crystal & space group & case & functional & remark & initial-state Y 3d binding-energy shift from the perfect crystal (one atom 2.9 Å from the defect's centre) [eV] & initial-state Y 3d binding-energy shift from the perfect crystal (one atom 3.1 Å from the defect's centre) [eV] & initial-state Y 3d binding-energy shift from the perfect crystal (one atom 3.2 Å from the defect's centre) [eV] & initial-state Y 3d binding-energy shift from the perfect crystal (one atom 3.4 Å from the defect's centre, the lower in value of 2 sorts there) [eV] & initial-state Y 3d binding-energy shift from the perfect crystal (one atom 3.4 Å from the defect's centre, the higher in value of 2 sorts there) [eV] & initial-state Y 3d binding-energy shift from the perfect crystal (one atom 4.1 Å from the defect's centre) [eV] \\
\hline
cubic O$_{3}$Y$_{2}$ & Ia$\bar{3}$ & complex of hydrogen at an interstitial site and a calcium dopant on an yttrium site, 0 charge state, on the 6-fold coordinated Y site (Y–O = 2.28 Å) & r2SCAN & such values missed their lab check, which had only other elements & 0.08 & -0.13 & 0.08 & -0.03 & 0.23 & -0.12 \\